Computed values

rev-vdW-DF2 run on Mg substituting for one Ni atom at a depth of 4.3 Å in Al-terminated NiAl(100) finished: height of Mg above the clean surface's top atoms = -4.18 Å, displacement of Mg from the lattice site = 0.12 Å, distance from Mg to the nearest Al = 2.65 Å, distance from Mg to the nearest Ni = 2.68 Å, Bader charge of Mg = 1.47 e, largest displacement of a host atom = 0.29 Å
rev-vdW-DF2 run on stepped Rh(211) with one Rh atom at a depth of 2.2 Å replaced by Mg finished: height of Mg above the clean surface's top atoms = -2.24 Å, displacement of Mg from the lattice site = 0.01 Å, distance from Mg to the nearest Rh = 2.62 Å, Bader charge of Mg = 1.52 e, largest displacement of a host atom = 0.04 Å
rev-vdW-DF2 run on substitutional Mg at a site 2.3 Å below the Ru(10-11) surface finished: height of Mg above the clean surface's top atoms = -2.31 Å, displacement of Mg from the lattice site = 0.03 Å, distance from Mg to the nearest Ru = 2.65 Å, Bader charge of Mg = 1.51 e, largest displacement of a host atom = 0.09 Å